First-principles data

La$_{2}$Ir$_{2}$Cu(100) surface (space group Immm, no. 71), film thickness 6.4 Å / BEEF-vdW (remark: doubtful: it includes the strain energy of another functional's geometry) / surface energy 1.2 J/m2
K$_{2}$AgAuS$_{2}$(010) surface (space group C2/m, no. 12), film thickness 12.6 Å / r2SCAN+D4 / surface energy 0.3 J/m2
BaCaSb(100) surface (space group P4/nmm, no. 129), film thickness 7.4 Å / DFT-LDA (remark: doubtful: it includes the strain energy of another functional's geometry) / surface energy 0.6 J/m2
CsAlTe2 (space group C2/c), (100) surface, 11.1 Å film / MS0 (remark: doubtful: it includes the strain energy of another functional's geometry) / surface energy 0.2 J/m2